Computed values

We ran DFT-r2SCAN on FePtAuCu [I-4m2] and found that its calculated band gap is 0.00 eV.
When BaPtGaSn₂ [I4mm] is calculated with DFT-HSE06, the calculated band gap is 0.00 eV.